Within r2SCAN+rVV10, a rhombohedral LiPt₂(0001) slab (R3̄m) is found to have a workfunction of 5.90 eV.
Within DFT (r2SCAN), an orthorhombic CSiW₃(130) slab (Cmcm) is found to have a specific surface energy of 1.21 J/m^2.
BaAgScTe3 (Pnma) (temperature: 600, bands: hse06, carriers: electrons, doping: 19) was studied in AMSET without the carriers' screening of phonons (r2SCAN's bands fitted to HSE06's, with spin-orbit coupling), where its Seebeck coefficient calculated with AMSET at 600 K and an electron concentration of 10¹⁹ cm⁻³ equals -358 μV/K, its (S²σ)_max (n-type, T = 600 K, AMSET) equals 4.2 μW/(cm K²), its maximum n-type power factor along the best axis at 600 K (AMSET) equals 12.2 μW/(cm K²), its AMSET peak σS² along the most favourable axis divided by σS² along the least favourable axis at equal n-type doping and 600 K equals 54.6 and its peak n-type ZT at 600 K with an assumed lattice thermal conductivity equals 0.22.
InAl4P5 (I-4) was studied in hybrid DFT (HSE06), where its computed direct band gap equals 2.77 eV.
Within DFT (r2SCAN), monoclinic BaLa₄O₁₃Si₃ (P2₁/m) is found to have a magnetic moment per atom of 0.00 μ_B/atom.
YIrH6 (R-3m) was studied in hybrid DFT (HSE06), where its computed Eg equals 2.86 eV.
tetragonal Au₂CuO₄ (I4₁/a) (temperature: 300) was studied in Boltzmann equation in the hybrid HSE06 (remark: without scattering by spins), where its orientationally averaged κph at T = 300 K from the BTE with HSE06 force constants equals 42.97 W/mK, its κL along the lowest-κL direction (HSE06, 300 K) equals 9.87 W/mK and its maximum-to-minimum directional phonon thermal conductivity ratio at 300 K from HSE06 equals 11.1.
tetragonal AuCs₂ (I4/mmm) was studied in r2SCAN, for the best-conducting or the mean polarisation (remark: above a zero of ε1 at 0.73 eV that is too damped to count), where its lowest plasmon excitation energy (polarization-averaged or polarized along the best-conducting direction) equals 7.60 eV.
Within r2SCAN+rVV10, hexagonal ordered W₀.₇₅Mo₀.₂₅Te₂ (P6₃/mmc) is found to have a computed Eg of 0.96 eV.
Within DFT (r2SCAN), monoclinic ordered Sn₀.₅Ge₀.₅Te (Cm) is found to have a calculated density of 6.07 g/cm3, an energy relative to competing phases of 29 meV per atom and a cohesive energy of 3.06 eV per atom.
Within DFT (r2SCAN), trigonal ordered Ga₀.₂₅Al₀.₇₅As (P3m1) is found to have a formation energy of -0.57 eV per atom.
CaLaAlSiO6 (F-43m) was studied in hybrid DFT (HSE06), where its computed Eg equals 5.92 eV.
triclinic IrMnP₈ (P1̄) was studied in DFT (r2SCAN), where its formation energy equals -0.41 eV per atom.
gadolinium orthoaluminate perovskite was studied in hybrid DFT (HSE06), where its highest Γ-point phonon frequency without LO–TO splitting (HSE06) equals 747 cm^-1, its absolute Raman efficiency of the dominant line above 50 cm⁻¹ at the HSE06 level equals 33.6 10⁻⁹ per cm and steradian, its HSE06 Raman efficiency summed over all non-longitudinal modes above 50 cm⁻¹ equals 151.2 10⁻⁹ per cm and steradian and its integrated intensity of the strongest Raman mode normalized to the total spectral area, calculated with HSE06 equals 22 %.
Within DFT (r2SCAN), cubic BiCaPt (F4̄3m) is found to have a plasma energy (minimum over polarisation directions) of 4.49 eV, a second-largest principal plasma energy ħω_p as a fraction of the largest of 1, a solar absorption efficiency of a flat surface of 54 %, a light transmittance τv of a layer of thickness 10 nm under daylight illumination of 49 %, a LSPR quality factor −ε′/ε″ (λ = 633 nm) of 0.00 and a power reflection coefficient at 633 nm of 29 %.
Within DFT (r2SCAN), tetragonal BaO₂₀Rb₆Si₈ (P4/mbm) is found to have a formation energy of -2.77 eV per atom.
monoclinic AsAu₂SbTe₂ (P2₁) was studied in Boltzmann equation in r2SCAN+rVV10, where its fractional contribution of intermode tunnelling to κph at T = 300 K from the phonon Boltzmann equation in r2SCAN equals 2.00 %, its max/min LTC anisotropy at 300 K (DFT-r2SCAN + BTE) equals 8.93, its κ_lat along the lowest-conductivity axis (T = 300 K, BTE, r²SCAN) equals 0.51 W/mK, its mean phonon Γ/ω at 300 K (r2SCAN BTE) equals 1.10 % and its κl,avg (300 K, phonon BTE, r2SCAN) equals 2.78 W/mK.
Within DFT (r2SCAN), rhombohedral AlCaSi₄ (R3̄m) is found to have a G-modulus of 53 GPa and a Young's modulus (Y) of 127 GPa.
Within DFT (r2SCAN), tetragonal N₅NbSc₄ (I4/m) is found to have a G-modulus of 179 GPa and a Young's modulus (Y) of 430 GPa.
Within DFT (r2SCAN), cubic PSN (Pa3̄) is found to have a volume per atom of 13.6 Å3/atom.
trigonal O₆SnTa₂ (P3̄1m) was studied in DFT (r2SCAN), where its formation energy equals -2.65 eV per atom.
LiCo3Ni4Si14 (C2/m) was studied in DFT (r2SCAN), where its formation energy equals -0.38 eV per atom.
Within r2SCANh, of the electrons alone, at long wavelengths, monoclinic AlIn₂N₃ (Cc) is found to have an optical anisotropy Δn of 0.024 and an optical index n of 2.423.
rhombohedral BSZr₂ (R3̄m) was studied in DFT (r2SCAN), where its G-modulus equals 102 GPa and its Young's modulus (Y) equals 248 GPa.
Within Boltzmann equation in r2SCAN, with Tl's mass set to 39.1, tetragonal Ge₄Mg₃Pb₂S₁₆Sr₂Tl₂ (I4̄2d) (temperature: 300, mass of: Tl, mass: 39.1) is found to have a wave-like tunneling fraction of the lattice thermal conductivity at 300 K from the Boltzmann transport equation in r2SCAN with the mass of one element altered of 52.38 %, a relative weight of four-phonon processes in the scattering of heat-conducting phonons at 300 K after changing the mass of one atomic species (r2SCAN Boltzmann transport) of 17.3 %, a mean free path above which phonons carry half of the heat at 300 K (Boltzmann transport equation, r²SCAN, altered mass for one element) of 30.9 nm, a BTE-calculated LTC along the a axis at 300 K using r2SCAN with one element assigned a different mass of 0.55 W/mK, a b-axis lattice thermal conductivity at 300 K (BTE, r2SCAN) with the atomic mass of one element changed of 0.55 W/mK and a r²SCAN Boltzmann transport lattice thermal conductivity κ_lat along c at 300 K with an artificial mass for one element of 0.50 W/mK.
Within DFT (r2SCAN), orthorhombic MnCmO₃ (Pnma) is found to have a calculated density of 9.79 g/cm3, an energy relative to competing phases of -55 meV per atom and a cohesive energy of 5.99 eV per atom.
Within r2SCAN+rVV10, orthorhombic FHO (P2₁2₁2₁) is found to have a formation energy of -0.48 eV per atom.
an orthorhombic HHf₂Re(001) slab (Immm) was studied in r2SCAN+rVV10, where its workfunction equals 4.09 eV.
Ag2In2TeS3 (C2) was studied in r2SCAN+rVV10, where its K0 equals 55 GPa.
a tetragonal BeGeOs(001) slab (P4/nmm) was studied in DFT (r2SCAN), where its specific surface energy equals 1.44 J/m^2.
a L12 Ni₃Pt(110) slab (Pm3̄m) was studied in DFT (r2SCAN), where its workfunction equals 4.58 eV.
Within r2SCAN+rVV10, with independent particles, tetragonal GeSi₁₃Ta₃W₄ (I4mm) (gap: HSE06, wavelength: 365, period: 100, width: 27, height: 150) is found to have a Re(ñ) of the film at 365 nm of 3.99 and an imaginary part of the film's refractive index at 365 nm of 2.49.